lithium in contact with zinc selenide (110)
functional: r2SCAN with HSE06 band edges
remark: this method failed a lab check: a barrier's change between two contacts on one III–V crystal; this method failed a lab check: a barrier's change between two nitrides or other such compounds on Si or Ge
electron barrier: -0.36 eV
hole barrier: 2.65 eV

nickel antimonide (0001) on top of yttrium fluoride (101)
functional: r2SCAN+rVV10 with HSE06 band edges
remark: this method failed a lab check: a barrier's change between two metals on one substrate
electron barrier: 3.09 eV
hole barrier: 7.23 eV

bismuth oxychloride (001)/ruthenium dioxide (110) stack
functional: r2SCAN+rVV10
remark: an idealized interface; this method failed its lab check
inverse interface capacitance with relaxed ions: 2.1 m²/F
added equivalent oxide thickness with relaxed ions: 0.7 Å

R-3m Pt3Te4(0001) on P4/mmm BaNb7O9(001)
functional: r2SCAN+rVV10
work of separation: 0.89 J/m²
shortest distance across: 3.37 Å
contact potential: 3.60 eV

Pd3Sn on 3C-SiC(110)
functional: r2SCAN with HSE06 band edges
remark: this method failed its lab check
electron barrier: 0.67 eV
hole barrier: 1.55 eV

Bi(0001) on ZrO2(001) (baddeleyite structure)
functional: r2SCAN+rVV10
remark: this method failed a lab check: a work of adhesion's change between two substrates
work of separation: 0.43 J/m²
work of adhesion (at most twice the metal's surface energy): 0.43 J/m²
contact angle: 67 degrees

tantalum carbide (100)/tantalum diboride (101̄2) stack
functional: r2SCAN+rVV10
work of separation: 3.52 J/m²
shortest distance across: 2.13 Å
contact potential: -0.50 eV

iridium(111) on top of BaO-terminated barium titanate (001) (cubic perovskite structure)
functional: r2SCAN+rVV10 with HSE06 band edges
electron barrier: 2.53 eV

Fm-3m Ni(110) on F-43m SiC(110)
functional: r2SCAN+rVV10 with HSE06 band edges
remark: this method failed a lab check: a barrier's change between two metals on one substrate
electron barrier: 0.82 eV
hole barrier: 1.41 eV
lab value: Ni on SiC (4H): Schottky barrier for electrons = 1.4 eV ((0001) face, as deposited, I-V), Schottky barrier for holes = 1.43 eV (3e+15 carriers per cm³, 300 K, p-type, I-V)

P-3m1 Ag2F(10-10) on P63/mmc InSe(0001)
functional: r2SCAN+rVV10 with HSE06 band edges
remark: this method failed a lab check: a barrier's change between two metals on one substrate
electron barrier: -0.23 eV
hole barrier: 1.35 eV

Sc dopant on the interfacial Ti site of the Ti₅Si₃(101̄1)/Si(001) contact, 1.69×10¹⁴ per cm²
functional: HSE06
remark: the contact is strongly strained; an idealized interface; the same calculation in r2SCAN failed its lab check
energy relative to the main interface site (in place of Ti, in the first atomic layer of Ti5Si3): 0.00 eV
energy relative to the main interface site (in place of Ti, in the interior of Ti5Si3): 0.73 eV

indium arsenide (111)A/hexagonal molybdenum disulfide (0001) stack
functional: r2SCAN+rVV10
work of separation: 0.37 J/m²
shortest distance across: 3.21 Å
interface dipole: -0.34 eV

tungsten carbide (112̄0)/silver(III) oxide (010) stack
functional: r2SCAN+rVV10
remark: this method failed a lab check: work of separation
work of separation: 7.17 J/m²

P63mc BeO(10-10) on Fd-3m Si(100)
functional: r2SCAN+rVV10
remark: this method missed its lab check
valence offset (film less substrate): -4.07 eV

interface of Ga₀.₈₁₂₅Al₀.₁₈₇₅P with aluminum phosphide, coherently strained to (001)-oriented In₀.₁₈₇₅Ga₀.₈₁₂₅P
functional: HSE06 + SOC
electron barrier from the first layer into the second: -0.425 eV
hole barrier from the first layer into the second: 0.515 eV
computed first layer's gap: 2.054 eV
computed second layer's gap: 2.144 eV

gallium nitride/a-Ca₀.₈Zr₀.₂O₁.₂ interface
functional: r²SCAN
remark: a learned potential made the glass
insulator density: 3.283 g/cm³
insulator's optical permittivity: 3.344